According to r²SCAN, trigonal MgCd2Hg3Te6 (magnesium cadmium mercury telluride) (P3m1, #156) (remark: doubtful) has a lattice thermal conductivity along the c axis at 300 K of 1.023 W/(m K).

According to MACE-MPA-0 (machine-learned potential), monoclinic AgGaSe2O8 (C2/m, #12) (-1% biaxial strain in the (001) plane) has a volume of 14.9 Å³ per atom.

According to HISS, monoclinic Al3P2Sb (Cm, #8) has a calculated smallest direct gap of 1.736 eV.

At the PET-OMAD-S (machine-learned potential) level, HgCdSeTe (I212121) (remark: without LO-TO splitting) shows a top optical phonon of 174 cm⁻¹.

According to HSE06, Zn3PCl3 (Pm) has a calculated band gap of 2.68 eV.

At the PBEsol level, cubic Y2AuAg intermetallic (Fm-3m, #225) shows a volume of 22.6 Å³ per atom.

At the LDA (VWN) level, tetragonal Pd2Ni intermetallic (I4/mmm, #139) shows a density of states within about 0.2 eV of the Fermi level of 1.682 states/eV per atom, a mean Fermi velocity of 2.662 10⁵ m/s, a spin polarisation near the Fermi level of -63.17 % and a largest spin moment on one atom of 0.842 μB.

At the PBEsol level, SnGe2SiO8 (P-4) shows a bulk modulus of 23 GPa.